{"formula": "amorphous GaZnO_x (Ga/Zn = 1/5)", "case": "O atom (bonded to 1 Ga and 3 Zn; 3.61 Å from the defect) at interstitial H (charge +1; as a hydroxyl; nearest metals Zn at 2.4 Å, Zn at 2.5 Å, Zn at 2.6 Å, Zn at 2.8 Å and Zn at 2.8 Å)", "xc": "LAK on r2SCAN geometries", "remark": "such values missed their lab check; a learned potential made the glass", "¹⁷O quadrupolar coupling constant C_Q [MHz]": -1.85}
{"formula": "Ti at the Σ27 (115)[1-10] symmetric tilt grain boundary of fcc Cu", "case": "substituted for Cu, areal solute concentration 1.0 atoms/nm²", "xc": "PBEsol + Landauer transport", "remark": "the same calculation in r2SCAN missed its lab check on pure metals' clean boundaries; may depend on the cell's size; may not be converged; the boundary changed form in its last relaxation", "added area-specific resistance vs. the undoped boundary [fΩ m²]": 0.156, "AR [fΩ m²]": 0.278, "electron reflection coefficient R (mean) [%]": 23.9, "conductance per area from the Landauer formula [×10¹⁵ S/m²]": 0.8613}
{"formula": "theta-alumina", "case": "complex of a H interstitial defect and a N-for-O substitution (H_i–N_O), minimum-energy configuration at every charge state", "xc": "HSE06", "remark": "the pair may not be bound; not checked against measurements", "relaxation volume ΔV_rel of the -2 charge state, Fermi energy at the valence band edge [Å^3]": 9.9, "relaxation volume in charge state -2 with the Fermi level at the conduction band minimum [Å^3]": -4.6, "∂E^f/∂ε_biax, (001) plane, tensile ε > 0, q = -2, EF = VBM [meV/%]": -156, "strain coefficient of the formation energy for uniaxial stress along [100], tension positive, charge state q = -2, EF = VBM [meV/%]": -62}
{"formula": "wurtzite GaN doped with 16.7% In on the cation sites", "case": "(0001) film, biaxial strain ε = -3%, one Ga40In8N48 quasirandom cell, lowest-lying unconstrained +P to −P path found, 48 f.u.", "xc": "LDA", "remark": "not checked against measurements", "polarization switching barrier [meV per formula unit]": 136.0}
{"formula": "C at the fcc Au Σ5 (310)[001] symmetric tilt GB", "case": "Γ = 1/0.54 atoms/nm²", "xc": "r2SCAN", "remark": "this method missed its lab check", "segregation energy from interstitial solution in bulk gold to the energetically most favourable site (negative if bound) [eV]": -0.88}
{"formula": "amorphous InZnO_x (In/Zn = 1/3)", "case": "In atom (with a share of the trapped electrons; neighbours O at 2.12, 2.18, 2.28 and 2.30 Å; nearest metal Zn at 2.86 Å; 1.71 Å from the defect) at an O vacancy with one H 2.4 Å away (charge -1; as H on metal; the missing O was bonded to 1 In and 3 Zn; the metals nearest to the vacant site are In at 1.7 Å, Zn at 1.8 Å, Zn at 2.0 Å, Zn at 2.3 Å and In at 3.3 Å)", "xc": "r2SCAN", "remark": "a learned potential made the glass; it may ionize in a larger cell; metals trap two of the electrons, and in HSE06 such forms are almost never as stable as charge +1", "ns(defect) − ns(no defect) within the same atom's sphere": 0.14}
{"formula": "the first intermediate in the aqueous cleavage of the Si-Si bond of SiHF-Si on an edge of a ten-atom cage cut from silicon and capped with H, as on a (100) face (a cluster model of silicon) by F⁻ with NH4⁺", "case": "3 further explicit waters, etchant at 1 mol/L, its parts already together, associative path; at this point: adduct", "xc": "ωB97M-V/SMD//B3LYP-D4", "bond order (Wiberg) of the Si–Si linkage to the departing fragment": 0.94, "IAO partial charge of the central Si [e]": 0.83, "IAO partial charge of the leaving silicon atom [e]": -0.01}
{"formula": "hydroxyl-covered anatase TiO2(001) with a terminal OH density of 4.7 × 10¹⁴ cm⁻²", "case": "Ti atom (in C2H7O3Ti; bonded to 3 O, and to 2 O of the surface) of the adsorbed product of the step O-Ti(OMe)3* + H2O → O-Ti(OH)(OMe)2* + MeOH (earlier: Ti(OMe)4 monomer binds at O-H and loses OMe as MeOH), coverage = 0.78/nm2", "xc": "r2SCAN ΔSCF on r2SCAN+rVV10 geometries", "remark": "not checked against measurements; the real surface's full reconstruction is left out; the product may have lower forms; less sure for a transition metal in a compound", "core-level Ti 2p3/2 binding-energy shift (relative to Ti bonded to 4 O in gaseous Ti(OMe)4) [eV]": 0.44, "initial-state part of the Ti 2p3/2 shift (relative to Ti bonded to 4 O in gaseous Ti(OMe)4) [eV]": 1.65, "final-state (screening) part of the Ti 2p3/2 shift (relative to Ti bonded to 4 O in gaseous Ti(OMe)4) [eV]": -1.21}
{"formula": "a-SiO2 surface at a coverage of 4.1 OH/nm²", "case": "band of the symmetric C-H stretch of CH2 bonded to C and N (the lower in wavenumber of 2 such; one mode per cell) at the reacting site before the step (O)2Hf(NEtMe)2* + H2O → (O)2Hf(NEtMe)(OH)* + HNEtMe (earlier: Hf(NEtMe)4 binds at O-H and loses NEtMe as HNEtMe, then the grafted group loses NEtMe as HNEtMe to another O-H), slab model with a cell area of 1.5 nm²", "xc": "r2SCAN+rVV10", "remark": "such values missed their lab check in r2SCAN+rVV10; one small patch, and a learned potential made the glass", "harmonic wavenumber [cm^-1]": 2926, "Morse estimate of the anharmonic vibrational wave number [cm^-1]": 2787, "harmonic wavenumber with deuterium substituted for hydrogen [cm^-1]": 2126}
{"formula": "cleavage of the Si–N bond in the cluster model Si(OSiH3)3–NHSiH3 of silicon oxynitride by OH⁻ and N(CH3)4⁺ in water", "case": "microsolvated by 3 additional H2O, c(preassociated etchant) = 1 mol/L, associative path", "xc": "LC-ωPBE-D3(BJ)/SMD//B3LYP-D4", "remark": "this method missed its lab check", "reactant-complex free energy at 25 °C, referenced to the free reactants [kJ/mol]": 29.5, "ΔG_TS1 relative to the sum of the isolated reactants (Si–O bond making, T = 25 °C) [kJ/mol]": 39.9, "G_rel of the intermediate (adduct, 25 °C, separated reactants as reference) [kJ/mol]": -9.8, "Gibbs free energy of TS2 (Si–N bond cleavage with 2 H transfers) relative to the separated reactants at 25 °C [kJ/mol]": 38.4, "product-complex free energy at 25 °C, referenced to the free reactants [kJ/mol]": -46.0}
{"formula": "Se-site-doped 2H-MoSe2 (P63/mmc) with an atomic ratio Sb/(Se + Sb) of 1% (3.2×10²⁰ cm⁻³)", "case": "periodically doped bulk layered solid, neutral dopants, cell held at the pristine r2SCAN+rVV10 size and shape, no spin-orbit interaction", "xc": "TASK on r2SCAN+rVV10 geometries", "remark": "the same calculation in HSE06 missed its lab check", "computed hole-induced band gap change in the pristine host (jellium model, equal carrier density) [eV]": 0.003, "conductivity effective mass of the undoped host with an equal hole concentration in jellium [m₀]": 0.911, "unscreened plasma frequency ħω_p (undoped host, same hole density, compensating jellium) [eV]": 0.699}
{"formula": "H-capped Si(111) with H bonded 1:1 to the top-layer Si atoms", "case": "Cl atom (bonded to Si of the surface) of reacted SOCl2 (split into ClOS (on Si) and Cl (on Si)), coverage = 0.87/nm2", "xc": "HSE06 ΔSCF on r2SCAN+rVV10 geometries", "remark": "not checked against measurements; other products may be lower", "ΔBE(Cl 2p3/2) vs. Cl bonded to S in SOCl2(g) [eV]": -2.44}
{"formula": "LaF3(0001) surface", "case": "ligand transfer F* + TiBr4 → Br* + TiFBr3, which hands Br to a top La atom (originally bonded to 9 F), in-plane supercell area: 1.33 nm2", "xc": "r2SCAN+rVV10", "ZPE contribution to the adsorption energy of the unreacted adsorbed state [eV]": 0.02}
{"formula": "bare CoSi2(111), ending in a Si-Co-Si trilayer", "case": "surface Si atom (bonded to 3 Co and 3 Si, and to I of the adsorbate; 0.1 Å below the adsorbate-free surface's top heavy atom; one of 2 alike) beside reacted SiI4 (split into I2Si (on Co and Si) and 2 × I (on Co and Si)), coverage 0.91 per nm²", "xc": "r2SCAN on r2SCAN+rVV10 geometries", "remark": "other products may be lower", "ground-state QTAIM charge of Si [e]": 0.65, "Bader charge of Si with the core hole (hole charge included) [e]": -0.30}
{"formula": "HfZrO4", "sg": "Pc", "case": "Cr on Hf's site, polar orthorhombic phase, Hf and Zr in alternate (001) planes, charge 0, spin 1, about C1 symmetry, nucleus: Zr with 7 O at 2.04 to 2.33 Å, 3.34 Å from the atom with the most spin", "xc": "DD-PBE0 on HSE06 geometries", "spin density integrated over the atom's Voronoi cell [electrons]": 0.004}
{"formula": "third transition state in the aqueous cleavage of the Ti-N bond of Ti(NH2)3-NHTi(NH2)3 (a cluster model of a nitrogen-rich nitride of Ti) by HO2⁻ (keeping its O-O bond)", "case": "3 further explicit waters, etchant at 1 mol/L, a path on which the metal first binds the new group; at this point: H transfer", "xc": "ωB97M-V/SMD//B3LYP-D4", "Wiberg bond index of the Ti–N bond to the leaving group": 0.48, "IAO partial charge of the central Ti [e]": 1.33, "IAO partial charge of the leaving nitrogen atom [e]": -0.95}
{"formula": "monoclinic zirconia", "sg": "P21/c", "case": "complex of a Cl-for-O substitution and a C-for-O substitution (Cl_O–C_O), charge 0, spin 1/2, on the O site with 4 Zr at a mean 2.21 Å and the O site with 3 Zr at a mean 2.09 Å, about C1 symmetry, nucleus: Zr with 6 O at 2.07 to 2.36 Å and 1 C at 2.21 Å, 2.21 Å from the atom with the most spin", "xc": "HSE06", "remark": "this charge is never the stable one; the isotropic part is numerically unsure by about 3 MHz; the isotropic part lacks core polarization", "⁹¹Zr isotropic hyperfine coupling constant [MHz]": -111}
{"formula": "4H-silicon carbide", "case": "complex of a F interstitial defect and a S-for-C substitution (F_i–S_C), 4H polytype, charge -1, on the C site with 4 Si at 1.88 to 1.90 Å, atom: F with 3 Si at 1.88 to 1.93 Å, 5 C at 2.29 to 2.35 Å and 1 S at 2.32 Å, part of the defect", "xc": "PBEsol ΔSCF on r2SCAN geometries", "remark": "such values missed their lab check, which had only other elements", "F 1s BE shift referenced to the fluorine-on-carbon defect with charge +1 [eV]": -2.46}
{"formula": "beta-Ga2O3", "sg": "C2/m", "case": "F on O's site next to a vacancy of Ga, on the Ga site with 4 O neighbours at a mean 1.84 Å and the O site with 3 Ga neighbours at a mean 1.91 Å, net spin 3 μB at charge +1 and 2 μB at charge 0, in a metastable form at charge +1", "xc": "r2SCAN", "remark": "one charge would lose its carrier to a band; such values missed their lab check", "ħΩ (charge +1, +1/0 configuration coordinate) [meV]": 24, "structural relaxation energy of the q = 0 state from the atomic positions of the q = +1 state [eV]": 0.70, "mean number of phonons emitted (Huang–Rhys factor) on relaxing in charge state 0 from the charge +1 geometry": 16, "ħΩ (charge 0, +1/0 configuration coordinate) [meV]": 33, "spectral width of the emission at T = 0 K (e⁻ capture, initial q = +1) [eV]": 0.41}
{"formula": "the aqueous cleavage of the Si-Ge bond of Si(GeH3)(OH)2-GeH3 (a cluster model of SiGe) by HF", "case": "4 further explicit waters, etchant at 1 mol/L, associative path", "xc": "ωB97M-V/SMD//B3LYP-D4", "remark": "this method missed its lab check; ωB97M-V's barriers for Ge and SiGe are far above those from measured etch rates", "ΔG‡(25 °C, largest rise from reactants or any earlier minimum) [kJ/mol]": 52.8, "common logarithm of the transition-state theory (TST) rate per bond per second in 1 molar etchant at 25 °C": 3.5, "log10 k_Eyring (second order, per bond, k in L mol⁻¹ s⁻¹, dilute limit, 25 °C)": 3.5}
{"formula": "zinc-blende InP", "sg": "F-43m", "case": "Au on In's site, charge -2, atom: P with 1 Au at 2.42 Å and 3 In at 2.52 Å, 2.4 Å from the defect", "xc": "PBEsol ΔSCF on r2SCAN geometries", "remark": "such values missed their lab check, which had only other elements; one k-point can split like atoms by about 0.3 eV", "change in phosphorus 2p binding energy from its perfect-crystal value [eV]": -0.59}
{"formula": "bare m-HfO2(-111) surface", "case": "ligand transfer O* + CH3COCl → O-CO(CH3)* + Cl*, which hands Cl to a top Hf atom (originally bonded to 6 O), in-plane supercell area: 1.31 nm2", "xc": "HSE06-D3(BJ)//r2SCAN+rVV10", "remark": "not checked against measurements", "pre-reaction adsorption energy, negative for a bound state [eV]": -1.09, "product energy with respect to the separated reactants [eV]": -3.06}
{"formula": "ruthenium dioxide", "sg": "P42/mnm", "case": "interstitial B diffusion, in the direction of most rapid transport, [001]", "xc": "r2SCAN+rVV10 + harmonic transition-state theory on rescaled r2SCAN geometries and vibrations", "remark": "not checked against measurements; run without spin, though r2SCAN would give the crystal moments", "common logarithm of the diffusion constant in m² s⁻¹ at 100 °C": -24.4, "common logarithm of the diffusion constant in m² s⁻¹ at 400 °C": -16.2, "common logarithm of the diffusion constant in m² s⁻¹ at 800 °C": -12.4, "diffusion Ea (local Arrhenius slope, 400 °C) [eV]": 1.36, "log10 of the diffusion pre-exponential factor D0 (m²/s) at 400 °C": -6.0}
{"formula": "Mo(cyclo[CCHCHCHCHCH])/Mo(321) with a preadsorbed C coverage of 7.2 atoms nm⁻²", "case": "periodic surface cell of 1.11 square nanometres", "xc": "rev-vdW-DF2", "remark": "the surface itself rearranges; the layer rearranges into a higher form than its reference, and a lower one may exist", "longest Mo-C bond length in the adsorbate [angstrom]": 2.64}
{"formula": "a-InGaZnO4 at a low density of 4.75 g/cm³", "case": "nearest metal to an H on metal at an O vacancy holding one H (charge -1; with two electrons trapped on metals)", "xc": "LAK on r2SCAN geometries", "remark": "such values missed their lab check; a learned potential made the glass; most sites may ionize in a larger cell; some sites include a lasting rearrangement of the glass; most sites are probably less stable than at charge +1", "magnitude of the ⁷¹Ga quadrupole coupling constant C_Q, averaged over 17 sites where the metal is Ga [MHz]": 16.8, "magnitude of the weakest ⁷¹Ga NMR quadrupolar coupling C_Q among 17 such Ga sites [MHz]": 7.8, "highest gallium-71 quadrupolar coupling magnitude C_Q across 17 sites where the atom is gallium [MHz]": 30.2, "SD (1σ) of absolute ⁷¹Ga C_Q values (17 Ga sites) [MHz]": 7.0}
{"formula": "tungsten carbide", "sg": "P-6m2", "case": "freestanding (11-20) thin film (t = 3.06 nm), number of atomic layers: 21, T: 300 K, transport axis: [1-100]", "xc": "PBEsol on rescaled r2SCAN geometries", "remark": "not checked against measurements; functionals differ widely on its moments", "ballistic conductance per width G/W at -0.2 eV relative to the Fermi level [G₀/nm]": 13.7, "ballistic conductance per width G/W at -0.1 eV relative to the Fermi level [G₀/nm]": 12.3, "ballistic conductance per width G/W at +0.1 eV relative to the Fermi level [G₀/nm]": 11.5, "ballistic conductance per width G/W at +0.2 eV relative to the Fermi level [G₀/nm]": 10.6}
{"formula": "wurtzite GaN", "sg": "P63mc", "case": "Cu on Ga's site, neutral, 2 unpaired electrons, averaged over directions", "xc": "PBEsol (partly with r2SCAN force constants) + T-matrix and Boltzmann transport", "remark": "the same calculation in r2SCAN missed its lab check; leaves out scattering by the defect's spin or reorientation; rough, as its electronic state depends on the k-points; sensitive to a small gap between the defect's levels", "defect concentration giving ΔκL/κL,0 = −10% at room temperature [per cm³]": 2.1e+18, "defect concentration giving ΔκL/κL,0 = −50% at room temperature [per cm³]": 3.8e+19}
{"formula": "freestanding Hf0.5Zr0.5O2 membrane with (111) faces and 6 cation layers, derived from the polar oIII polymorph (Pca2_1)", "case": "polar axis c, Hf and Zr in alternate planes, with 1 × (OH⁻ added on the positive face and H⁺ added on the negative face), doped with 1 Ti for Hf per 45 Å² cell, dopants in the outermost cation layer at the polarization's positive face", "xc": "one-shot HSE06 on r2SCAN+rVV10 orbitals and geometries", "remark": "not checked against measurements", "solution energy relative to rutile TiO2 and monoclinic HfO2 [eV per Ti]": 0.040}
{"formula": "the reaction Ru(CO)4* + O* → Ru(CO)3* + CO2* on Ru(0001) precovered with 5.0 O per nm²", "case": "1.59 nm² cell", "xc": "r2SCAN+rVV10//rev-vdW-DF2", "remark": "the same calculation in rev-vdW-DF2 missed its lab check on clean surfaces' barriers; a ligand is bound by another atom than usual; the barrier may be too low, as DFT didn't follow the whole path; DFT didn't follow the whole path", "Ea relative to separately adsorbed reactants [eV]": 1.84}
{"formula": "Ge4SeS3", "sg": "P-1", "case": "Nb on Ge's site, an ordered alloy, on the 2i site with 3 S neighbours at a mean 2.44 Å", "xc": "HSE06", "remark": "less sure for a partly filled d or f shell", "(+1/0) charge transition level above the VBM [eV]": 0.49, "(+1/0) charge transition level below the CBM [eV]": 1.15, "(0/-1) charge transition level above the VBM [eV]": 1.34, "(0/-1) charge transition level below the CBM [eV]": 0.30}
{"formula": "the reaction CH3CH(CH3)NCH2* → CH3CH(CH3)NCH* + H* on Al-terminated NiAl(100)", "xc": "rev-vdW-DF2", "C-H bond length in the transition state (breaking bond) [angstrom]": 1.55, "magnitude of the TS imaginary frequency with the slab atoms held fixed [cm^-1]": 731, "q_ads(TS), net Bader charge [e]": -1.60, "ΔZPE‡ (forward) [eV]": -0.15}
{"formula": "adsorbate-free Y2O3(111) in the bixbyite structure", "case": "O atom (in C5H7O2; bonded to C, and to Y of the surface) of reacted acetylacetone (enol) (split into C5H7O2 (on Y) and H (on O)), coverage = 0.52/nm2", "xc": "PBEsol ΔSCF on r2SCAN+rVV10 geometries", "remark": "not checked against measurements; other products may be lower", "O 1s binding energy shift relative to O bonded to C in gas-phase acetylacetone [eV]": -0.71}